Simulation summary

| Compound | Case | Method | Hirshfeld spin population per carbonyl ligand | Hirshfeld spin population on the methyl isocyanide ligand |
|---|---|---|---|---|
| gaseous MnCp(CO)2(CNMe)⁺ | doublet, cation of: dicarbonyl(cyclopentadienyl)(methyl isocyanide)manganese | ωB97X-D3(BJ) | 0.00 | 0.06 |